Formula, Symmetry, System, Functional, Remark, Result
SrY2Sn9, "P4/mmm, tetragonal", -, r²SCAN, -, unit-cell edge length a 4.798 Å; unit-cell edge length c 13.94 Å
HfTiSnSe5S, "Cm, monoclinic", -, rev-vdW-DF2, -, atomic volume 24.2 A^3/atom
(1 0 0) KAu3Sn3 surface, "Pmmn, orthorhombic", 7.0 Å thick film, HSE12s, doubtful: it includes the strain energy of another functional's geometry, surface energy 0.46 J m⁻²
(1 0 0) CaIrPtSi2 surface, "P4/nmm, tetragonal", 8.2 Å thick film, optB86b-vdW, -, workfunction 4.34 eV
W2STe3, Pm, "Sb substituting for W (site 2 of 4), 12.5% Sb", DFT-LDA, -, density of states within about 0.4 eV of the Fermi energy 0.374 states/eV per atom
YbPdZn, -, "(001) film, about 8 Å thick, with Y for the outermost Yb", GGA-PBEsol, -, workfunction 3.14 eV
ScHfZr6, "Amm2, orthorhombic", "vanadium-for-Hf substitution, 1-in-4 replacement", HISS, -, density of states within about 0.4 eV of the Fermi energy 0.563 states/eV per atom
Fe5Co3, "I4/mmm, tetragonal", -, HISS, -, net magnetization 2.43 Bohr magnetons per atom
ScPd6Ge2, "P-62m, hexagonal", -, r²SCAN, -, atomic volume 15.4 A^3/atom
(1 1 0) CaTcF6 surface, "Fm-3m, cubic", 8.8 Å thick film, GGA-PBEsol, -, density of states within about 0.2 eV of the Fermi energy 1.911 states/eV per atom
SrAg2GaSi, -, "slab model of the (100) surface, slab thickness of about 9 Å, indexed in the ordered cell, Ag atoms nearest the surface replaced with Zn", HSE, -, calculated band gap E_g 0.00 eV
CrAg3Se4, "P-43m, cubic", "Cd_Ag center, 8.33% Cd-doped", r²SCAN, -, unit-cell edge length a 6.229 Å; average bond length at the dopant site (4 nearest neighbors) 2.637 Å; relative change in volume per atom 1.028 %
Li2RaGeSe4, "I-42m, tetragonal", "V_Se[0] center, vs. pure elements, 32 atoms/cell", HSE, doubtful: it includes the strain energy of another functional's geometry, defect formation energy 2.17 eV
SnGe, "P3m1, trigonal", -, SG4, -, density of states within about 0.4 eV of the Fermi energy 0.145 states/eV per atom
TaNbMoMn, "P4mm, tetragonal", -, PET-OMat-S (machine-learned potential), -, lowest optical phonon frequency at Γ (imaginary shown as negative) 102.5 1/cm
monoclinic WP2, -, -, r²SCAN+SOC, -, density of states within about 0.4 eV of the Fermi energy 0.299 states/eV per atom
PtAg, Pmmn, -, HSE, doubtful: it includes the strain energy of another functional's geometry, E_f -0.04 eV/atom
SrLaFeSnO6, "Pc, monoclinic", "Zn_Fe center, 1-in-4 replacement", GGA-PBEsol, not the ground state, substitutional energy 0.01 eV
TaWMo, "Fmm2, orthorhombic", -, r²SCAN+rVV10, -, density of states within about 0.2 eV of the Fermi energy 0.465 states/eV per atom; mean Fermi velocity ⟨v_F⟩ 7.542 10⁵ m/s
Rb3NaW2O8, P-3m1, "Ta substituting for W, 1 in 6", r²SCAN, doubtful: two programs disagree under PBEsol, substitutional energy 1.44 eV
Rb2AgBr3, "Pnma, orthorhombic", "Pb_Ag center, 1-in-8 replacement", optPBE-vdW, -, total magnetization of the cell 1 Bohr magnetons; largest local spin magnetic moment μ_spin 0.300 Bohr magnetons
Li2BeSiSe4, "I-4, tetragonal", "Zn_Li center (site 1 of 2), 10% Zn-doped", r²SCAN, -, unit-cell edge length a 5.742 Å; unit-cell edge length c 10.22 Å; average bond length at the dopant site (4 nearest neighbors) 2.488 Å; relative change in volume per atom 0.077 %
Ba3Ge2Te6, "I4/mmm, tetragonal", "V_Te[0] center (6-fold site), supercell size: 33 atoms", r²SCAN, -, density of states within about 0.4 eV of the Fermi energy 0.168 states/eV per atom
Ca2VO3, "C2/m, monoclinic", -, r²SCAN, -, unit-cell edge length a 5.649 Å; unit-cell parameter b 3.295 Å; unit-cell edge length c 7.862 Å
(0 1 0) NbW2 surface, "Cmmm, orthorhombic", 13.5 Å thick film, PBEsol+DMFT, -, calculated band gap E_g 0.00 eV
(1 1 0) SrCaSi surface, "F-43m, cubic", 5.2 Å thick film, HSE, -, electron affinity (EA) 2.31 eV
Np2Ni2In, "P4/mbm, tetragonal", "Sn_In center, 1-in-6 replacement", GAM, not the ground state; doubtful: it includes the strain energy of another functional's geometry, substitutional energy -0.89 eV
CuAsSe, "Pnma, orthorhombic", "Ge_As center, 1-in-8 replacement", DFT-LDA, doubtful: it includes the strain energy of another functional's geometry, substitutional energy -0.27 eV
(1 0 0) UCoP2 surface, "P4/nmm, tetragonal", 7.3 Å thick film, GGA-PBEsol, -, density of states within about 0.2 eV of the Fermi energy 1.683 states/eV per atom; spin polarization near E_F 52.12 %; largest local spin magnetic moment μ_spin 1.270 Bohr magnetons
AgHgF6, P-1, "neutral F interstitial, 32-atom cell", HSE, -, density of states within about 0.4 eV of the Fermi energy 0.125 states/eV per atom
LaCoSi3, I4mm, -, DFT-LDA, -, density of states within about 0.2 eV of the Fermi energy 0.391 states/eV per atom
MoSi2-type Ti2Pd, I4/mmm, "Pt substituting for Pd, 11.1% Pt", HSE, -, density of states within about 0.4 eV of the Fermi energy 0.499 states/eV per atom